DFT results

one N atom replacing one O atom in amorphous In-Ga oxide (In:Ga atomic ratio 1:1), O site, d(O–Ga) = 1.98, 2.04 Å and d(O–In) = 2.16, 2.54 Å in the defect-free cell, E_F = E_CBM, chemical potentials from ½N2 and ½O2
functional: r²SCAN
remark: a learned potential made the glass; not checked against measurements, and a related check on crystals missed; a single hole may be bound too weakly; one site in one model
energy of formation for charge state 0: 4.73 eV